Computed values

Pt3 Se5 Te5 V2 in Cm, monoclinic, sheet, 1 layer by rVV10 => cleavage energy 0.5 J/m2
I2 Nb1 S1 Se1 in P-1, triclinic, sheet, 1 layer by r2SCAN+D3(BJ) => cleavage energy 0.3 J/m2
Mg3 O8 Sn5 in Cmm2, orthorhombic, sheet, 1 layer by HSE06+D3 => cleavage energy 0.3 J/m2
S1 V2 in P4/nmm, tetragonal, sheet, 1 layer by r2SCAN+D3(BJ) => cleavage energy 0.9 J/m2
Pt1 Se4 Te1 in P-1, triclinic, sheet, 1 layer by rVV10 => cleavage energy 0.5 J/m2
Cl6 Na2 Zr1 in R-3, rhombohedral, sheet, 4 layers by rVV10 => cleavage energy 0.2 J/m2
Mo3S2Se3Te in Cm, sheet, 2 layers by PET-OMAD-S+D3(BJ) (machine-learned potential) => cleavage energy 1.0 J/m2
Cd1 Cl2 in R-3m, rhombohedral, sheet, 5 layers by PET-MAD-S 1.6+D3(BJ) (machine-learned potential) => cleavage energy 0.2 J/m2
ordered W0.5Mo0.5SeTe in Cm, monoclinic, sheet, 3 layers by r2SCAN+D3(BJ) => cleavage energy 0.4 J/m2
Se2 Ta5 in I4/mmm, tetragonal, sheet, 1 layer by r2SCAN+D3(BJ) => cleavage energy 0.8 J/m2
H1 I1 O1 Pb1 in C2/m, monoclinic, sheet, 1 layer by r2SCAN+rVV10 => cleavage energy 0.5 J/m2
Sb3AsS6 in Pmc21, sheet, 1 layer by vdW-DF2 => cleavage energy 0.4 J/m2
Ta4WSe10 in Cm, sheet, 2 layers by r2SCAN+D3(BJ) => cleavage energy 0.5 J/m2
BiSb3Te6 in Pm, sheet, 2 layers by LDA (remark: doubtful) => cleavage energy 0.2 J/m2
In2 Se4 Zn1 in P3m1, trigonal, sheet, 2 layers by r2SCAN+rVV10 => cleavage energy 0.6 J/m2
ordered In0.5Al0.5Cl3 in C2, monoclinic, sheet, 1 layer by r2SCAN+D3(BJ) => cleavage energy 0.2 J/m2
Ta3Te2 in I4/mmm, sheet, 1 layer by r2SCAN+D3(BJ) => cleavage energy 0.7 J/m2
P1 Se2 Ti2 in R-3m, rhombohedral, sheet, 2 layers by r2SCAN+D3(BJ) => cleavage energy 0.5 J/m2
Mo1 Re1 S4 in Pm, monoclinic, sheet, 1 layer by rVV10 => cleavage energy 0.5 J/m2
ordered W0.4Mo0.6S0.4Se1.6 in Cm, monoclinic, sheet, 1 layer by rVV10 => cleavage energy 0.5 J/m2
AgSb2F12 in P-1, sheet, 1 layer by rVV10 => cleavage energy 0.3 J/m2
ordered Hf0.5Zr0.25Ti0.25Se2 in C2/m, monoclinic, sheet, 1 layer by HSE06+D3 => cleavage energy 0.3 J/m2
As1 Ge1 Se1 in C2/m, monoclinic, sheet, 5 layers by HSE06+D3 => cleavage energy 0.3 J/m2
Se4 Sn1 Zr1 in P2_1/m, monoclinic, sheet, 1 layer by HSE06+D3 => cleavage energy 0.2 J/m2